{"compound": "the aqueous half-reaction [Cu(C7H4O3)(H2O)4] + e⁻ ⇌ [Cu(C7H5O3)(OH)]⁻ + 3 H2O", "system": "ligand, in any protonation state: salicylate", "method": "r2SCAN-D4/SMD//B3LYP-D4 with no outer waters and a literature proton hydration energy", "remark": "the same calculation in ωB97M-V/SMD missed its lab check; the method's mean absolute error on like measurements is 0.26 V", "standard reduction potential vs. SHE [V]": -0.05}
{"compound": "reduction [TeO2(OH)4]²⁻ + 2 H⁺ + 2 e⁻ = [TeO3]²⁻ + 3 H2O in aqueous solution", "method": "LC-ωPBE-D3(BJ)/SMD//B3LYP-D4 with no outer waters", "remark": "the same calculation in ωB97M-V/SMD missed its lab check; the method's mean absolute error on like measurements is 0.44 V", "standard reduction potential vs. SHE [V]": 0.93}
{"compound": "the aqueous half-reaction [WOCl(OH)3(H2O)]⁻ + e⁻ ⇌ [WCl(OH)5]²⁻", "method": "r2SCAN-D4/SMD//B3LYP-D4 with no outer waters and a literature proton hydration energy", "remark": "the same calculation in ωB97M-V/SMD missed its lab check; the method's mean absolute error on like measurements is 0.26 V", "standard reduction potential vs. SHE [V]": -1.79}
{"compound": "[Cu(H2PO4)2(H2O)4](aq) + e⁻ ⇌ [Cu(H2PO4)2(H2O)]⁻(aq) + 3 H2O", "system": "ligand, in any protonation state: phosphate", "method": "PBE0-D3(BJ)/SMD//B3LYP-D4 with no outer waters and a literature proton hydration energy", "remark": "the same calculation in ωB97M-V/SMD missed its lab check; the method's mean absolute error on like measurements is 0.38 V", "standard reduction potential vs. SHE [V]": 0.27}